First-principles data

HSE06 on r2SCAN geometries predicts that an O atom (bonded to 3 In and 1 Ga; to 2 In and 1 Ga without the defect; 2.74 Å from the defect) at an O vacancy holding two H (charge 0; as two H on metals; the missing O was bonded to 3 Ga; nearest metals Ga at 1.6 Å, Ga at 2.1 Å, Ga at 2.4 Å, In at 3.3 Å and Ga at 3.4 Å) in amorphous In-Ga oxide (In:Ga = 1:1) (remark: such values missed their lab check; a learned potential made the glass; includes a lasting rearrangement of the glass) has a quadrupole coupling C_Q of ¹⁷O of 3.00 MHz.

r2SCAN+rVV10 gives a surface Zr atom (bonded to 6 O, and to O of the adsorbate; 1.6 Å below the adsorbate-free surface's top heavy atom) beside intact adsorbed CO2 on hydroxylated (-111) surface of monoclinic ZrO2 with 4.5 bridging OH groups per nm² (surface concentration Γ = 0.75 nm⁻²) (remark: a bond of the surface opens) a shortest bond length Zr-O of 2.02 Å, a longest bond length Zr-O of 2.33 Å and a bond length Zr-O (to the adsorbate) of 2.41 Å.

DFT (r2SCAN) gives an O atom (bonded to 1 In and 2 Ga; 2.85 Å from the defect) at interstitial H (charge -1; as H on metal; nearest metals Ga at 1.5 Å, Ga at 2.8 Å, Ga at 3.0 Å, Ga at 3.3 Å and In at 3.4 Å) in amorphous indium-gallium oxide (1:2 In:Ga) (remark: not checked against measurements; a learned potential made the glass; usually not the lowest form at this charge; without the cell's charged background, about 0.2 eV higher per unit of positive charge; with the core hole its sign may differ) an initial-state O 1s binding-energy shift (relative to its element's mean in the defect-free film) of 0.08 eV and an initial-state O 1s binding-energy shift (relative to the same atom without the defect) of -0.09 eV.

HISS predicts that a pair made of germanium at a substitutional site and zinc at a substitutional site in diamond cubic elemental silicon in Fd-3m, cubic (spin-polarized, total moment 2 μB at charge state 0 and 1 μB at charge state -1) (remark: the spin is unsure; such values missed their lab check) has a vertical emission energy if radiative (electron capture at charge 0) of 0.80 eV, a vertical photoionization energy (electron release from charge -1) of 1.13 eV, a vertical emission energy if radiative (hole capture at charge -1) of 0.28 eV and a vertical photoionization energy (hole release from charge 0) of 0.62 eV.

hybrid DFT (HSE06) gives a Ga vacancy near the interface of SiO2 on the polar faces of GaN (3.3 Å into the GaN from interface 1, the Ga face, (0001), of GaN against SiO2, at a site bonded to 4 N) (remark: one site in one model) a net spin moment (charge state -2) of 1 μB, a shortest distance across the vacancy, N-N (charge state -2) of 3.40 Å and a largest Hirshfeld spin of one atom, on N (charge state -2) of 0.76 μB.

hybrid DFT (HSE06) gives substitutional carbon (C_O) near the interface in an amorphous SiO2-on-InGaZnO4 stack, both layers amorphous (distance from interface 1 into the amorphous InGaZnO4: 5.4 Å) (remark: one site in one model; shallow levels aren't counted; includes a wider rearrangement of the stack; a lower state of another sort isn't counted; its depth differs with its charge) a stable charge with the Fermi level at the VBM of amorphous InGaZnO4 of 6 e and a stable charge with the Fermi level at the CBM of amorphous InGaZnO4 of 4 e.

r2SCAN+rVV10 predicts that the reaction SiH3* → SiH2* + H* (decomposition of an adsorbed fragment; the group's H moves to a surface Ga atom that is three or more bonds from its site, and its Si atom bonds to a surface N atom that is two bonds from its site) at two bonded surface atoms (Ga-H and N-SiH3) on otherwise clean GaN(10-10) (1.32 nm² cell) has a H-Ga distance at the transition state (a bond that the reaction forms) of 1.75 Å, a Si-N distance at the transition state (a bond that the reaction forms) of 2.21 Å, a Si-H distance at the transition state (a bond that the reaction breaks) of 1.79 Å and a lower bound on the transition state's imaginary frequency of 165 cm-1.

HISS predicts that substitutional bismuth on the lanthanum site in hexagonal lanthanum sesquioxide in P-3m1, trigonal (spin-polarized, total moment 1 μB at charge state +1 and 0 μB at charge state 0) (remark: one charge is never the lowest (negative U); such values missed their lab check) has a relaxation energy (charge +1, from the geometry of charge 0) of 0.94 eV, a Huang Rhys factor (charge +1, from the geometry of charge 0) of 25, an effective phonon energy (charge +1, along the +1/0 configuration coordinate) of 31 meV, a relaxation energy (charge 0, from the geometry of charge +1) of 1.10 eV, a Huang Rhys factor (charge 0, from the geometry of charge +1) of 30 and an effective phonon energy (charge 0, along the +1/0 configuration coordinate) of 31 meV.